Calculated properties

Within detailed balance with unit sticking on r2SCAN+rVV10//rev-vdW-DF2, H2O adsorbed on the Mo(110) surface (remark: the same calculation in rev-vdW-DF2 missed its lab check on binding energies) is found to have a log10 of the desorption rate constant in s⁻¹ at 200 °C of 7.2, a log10 of the desorption rate constant in s⁻¹ at 300 °C of 8.5 and a log10 of the desorption rate constant in s⁻¹ at 400 °C of 9.3. Within detailed balance with unit sticking on RPBE//rev-vdW-DF2, RuF3 adsorbed on the Ru(0001) surface (remark: the same calculation in rev-vdW-DF2 missed its lab check on binding energies; some starts fell apart, so it may be short-lived) is found to have a log10 of the desorption rate constant in s⁻¹ at 200 °C of -14.1, a log10 of the desorption rate constant in s⁻¹ at 300 °C of -8.4 and a log10 of the desorption rate constant in s⁻¹ at 400 °C of -4.3.